{"formula": "rutile-type IrO2", "case": "substitutional Ti impurity at the Ir site, substituted fraction x = 1/8", "xc": "optB88-vdW", "density of states within about 0.4 eV of the Fermi energy [states/eV per atom]": 0.426}
{"formula": "tetragonal La2AgCu3As4", "sg": "P-4m2", "xc": "HSE06", "density of states within about 0.4 eV of the Fermi energy [states/eV per atom]": 0.131}
{"formula": "hexagonal NbCo", "sg": "P63/mmc", "case": "neutral Nb-site vacancy (16-fold site), 36 atoms per supercell", "xc": "GGA-PBEsol", "density of states within about 0.4 eV of the Fermi energy [states/eV per atom]": 1.205}
{"formula": "In3Se", "sg": "R-3m", "xc": "HSE06", "density of states within about 0.4 eV of the Fermi energy [states/eV per atom]": 0.336}
{"formula": "orthorhombic NbNiTe5", "sg": "Cmcm", "xc": "BEEF-vdW", "density of states within about 0.4 eV of the Fermi energy [states/eV per atom]": 0.361}
{"formula": "purple plague (AuAl2)", "sg": "Fm-3m", "case": "Rh substituting for Al, 1 in 32", "xc": "BEEF-vdW", "remark": "doubtful", "density of states within about 0.4 eV of the Fermi energy [states/eV per atom]": 0.352}
{"formula": "trigonal Au4Ag5InSn2", "sg": "P3m1", "case": "neutral Ag-on-In antisite, 48 atoms per supercell", "xc": "HSE06", "density of states within about 0.4 eV of the Fermi energy [states/eV per atom]": 0.273}
{"formula": "tetragonal Mg2HfPd9", "sg": "P4/mmm", "case": "substitutional Zn impurity at the Mg site, substituted fraction x = 1/4", "xc": "r²SCAN", "density of states within about 0.4 eV of the Fermi energy [states/eV per atom]": 0.738}
{"formula": "triclinic Ba2Ru7O18", "sg": "P-1", "xc": "TM", "remark": "doubtful", "density of states within about 0.4 eV of the Fermi energy [states/eV per atom]": 0.553, "near-EF spin polarization [%]": -8.08, "largest atomic spin magnetic moment [μB]": 1.177}
{"formula": "monoclinic Mo5Si3", "sg": "C2/c", "case": "substitutional Li impurity at the Si site (next to 8 Mo and 2 Si), substituted fraction x = 1/12", "xc": "r²SCAN", "density of states within about 0.4 eV of the Fermi energy [states/eV per atom]": 0.581}
{"formula": "tetragonal CaMgIn", "sg": "P4/nmm", "case": "substitutional Sn impurity at the Mg site, substituted fraction x = 1/16", "xc": "HSE06", "density of states within about 0.4 eV of the Fermi energy [states/eV per atom]": 0.376}
{"formula": "orthorhombic Ca5Sn2Sb", "sg": "Fmmm", "case": "substitutional Zn impurity at the Sn site, substituted fraction x = 1/8", "xc": "r2SCAN+SOC", "density of states within about 0.4 eV of the Fermi energy [states/eV per atom]": 0.394}
{"formula": "orthorhombic Y2Pd4InGe3", "sg": "C222", "case": "substitutional La impurity at the Y site, substituted fraction x = 1/6", "xc": "r²SCAN", "density of states within about 0.4 eV of the Fermi energy [states/eV per atom]": 0.529}
{"formula": "tetragonal Nb2Ge", "sg": "I4/mcm", "case": "substitutional Zr impurity at the Nb site, substituted fraction x = 1/16", "xc": "r2SCAN+SOC", "density of states within about 0.4 eV of the Fermi energy [states/eV per atom]": 0.656}
{"formula": "hexagonal YRh3Sn2", "sg": "P6mm", "case": "neutral Rh-site vacancy, 36 atoms per supercell", "xc": "HSE06", "density of states within about 0.4 eV of the Fermi energy [states/eV per atom]": 0.252}
{"formula": "tetragonal BaIr4Ge6", "sg": "I-42m", "xc": "r²SCAN", "density of states within about 0.4 eV of the Fermi energy [states/eV per atom]": 0.218}
{"formula": "rhombohedral RhPt4", "sg": "R-3m", "case": "substitutional Pd impurity at the Pt site (next to 12 Pt), substituted fraction x = 1/28", "xc": "SCAN+rVV10", "density of states within about 0.4 eV of the Fermi energy [states/eV per atom]": 1.468}
{"formula": "HfTa5Mo6", "sg": "Immm", "case": "neutral O interstitial, 24-atom cell", "xc": "GGA-PBEsol", "density of states within about 0.4 eV of the Fermi energy [states/eV per atom]": 0.724}
{"formula": "hexagonal BaRh3B2", "sg": "P6/mmm", "case": "substitutional Fe impurity at the Rh site, substituted fraction x = 1/18", "xc": "GGA-PBEsol", "density of states within about 0.4 eV of the Fermi energy [states/eV per atom]": 0.328}
{"formula": "trigonal V3MnGa2C2", "sg": "P3m1", "xc": "LDA", "density of states within about 0.4 eV of the Fermi energy [states/eV per atom]": 0.692, "near-EF spin polarization [%]": 11.03, "largest atomic spin magnetic moment [μB]": 1.248}
{"formula": "monoclinic Ge6Si5C3", "sg": "Cm", "case": "substitutional B impurity at the C site (next to 4 Ge), substituted fraction x = 1/6", "xc": "LDA", "density of states within about 0.4 eV of the Fermi energy [states/eV per atom]": 0.100}
{"formula": "orthorhombic Sr5Tl3", "sg": "Fmmm", "xc": "r²SCAN", "density of states within about 0.4 eV of the Fermi energy [states/eV per atom]": 1.018}
{"formula": "tetragonal Sr2FeAlO6", "sg": "P4/mmm", "xc": "r²SCAN", "remark": "doubtful", "density of states within about 0.4 eV of the Fermi energy [states/eV per atom]": 0.277, "near-EF spin polarization [%]": -35.22}
{"formula": "beta-Mn-type Mo3Al2C", "xc": "OFR2", "density of states within about 0.4 eV of the Fermi energy [states/eV per atom]": 0.667}
{"formula": "hexagonal PuCl3", "sg": "P63/m", "case": "neutral Pu-site vacancy, 24 atoms per supercell", "xc": "GGA-PBEsol", "remark": "doubtful", "density of states within about 0.4 eV of the Fermi energy [states/eV per atom]": 1.300, "near-EF spin polarization [%]": 99.99}
{"formula": "monoclinic Ga3B5N4As4", "sg": "Cm", "case": "neutral As-on-B antisite (site 1 of 5), 32 atoms per supercell", "xc": "AM05", "density of states within about 0.4 eV of the Fermi energy [states/eV per atom]": 0.094}
{"formula": "infinite-layer CaCuO2", "case": "substitutional Ag impurity at the Ca site, substituted fraction x = 1/8", "xc": "r2SCAN+D3(BJ)-ATM+SOC", "density of states within about 0.4 eV of the Fermi energy [states/eV per atom]": 0.247}
{"formula": "trigonal ZrTi3C2", "sg": "P-3m1", "xc": "TM", "density of states within about 0.4 eV of the Fermi energy [states/eV per atom]": 0.833}
{"formula": "monoclinic Hf2ZrSnSe8", "sg": "P2/m", "xc": "optB88-vdW", "density of states within about 0.4 eV of the Fermi energy [states/eV per atom]": 0.223}
{"formula": "Zr5NbCN5", "sg": "P4/mmm", "case": "neutral Zr vacancy (next to 1 C and 5 N), 48-atom cell", "xc": "r²SCAN", "density of states within about 0.4 eV of the Fermi energy [states/eV per atom]": 0.275}
{"formula": "rhombohedral Sb", "sg": "R-3m", "case": "Mg substituting for Sb, 1 in 32", "xc": "vdW-DF-C09", "density of states within about 0.4 eV of the Fermi energy [states/eV per atom]": 0.234}
{"formula": "tetragonal Pt3NiAl4", "sg": "P4/mmm", "case": "neutral Pt-site vacancy (8-fold site), 32 atoms per supercell", "xc": "r2SCAN-L", "density of states within about 0.4 eV of the Fermi energy [states/eV per atom]": 0.378}